Calculated properties

## orthorhombic nickel monosilicide (space group Pnma)
PBEsol results
density of states within about 0.2 eV of the Fermi level: 0.284 states/eV per atom

## NaLiTi2O4(010) (space group C2/m), 4.4 Å film
PBEsol results
density of states within about 0.2 eV of the Fermi level: 0.153 states/eV per atom

## BaAu2 (space group P6/mmm)
PBEsol results
remark: doubtful
density of states within about 0.2 eV of the Fermi level: 0.320 states/eV per atom

## NbSiAs, (100) thin film, about 10 Å thick, with Ge for the outermost As
WC results
density of states within about 0.2 eV of the Fermi level: 0.536 states/eV per atom

## HfZr2Ti3N6(100) (space group C2/m), 9.3 Å film
r2SCAN results
density of states within about 0.2 eV of the Fermi level: 0.435 states/eV per atom

## 3R-Nb2CS2, 2D slab, 1 layer
r²SCAN+D3(BJ) results
density of states within about 0.2 eV of the Fermi level: 0.301 states/eV per atom

## NiAs-type chromium monotelluride(10-10) (space group P6_3/mmc), 10.5 Å film
LDA results
density of states within about 0.2 eV of the Fermi level: 0.581 states/eV per atom
spin polarisation near the Fermi level: 32.94 %
largest spin moment on one atom: 4.075 μB

## VW2Si6(001) (space group Fmmm), 13.6 Å film
RPBE results
density of states within about 0.2 eV of the Fermi level: 0.556 states/eV per atom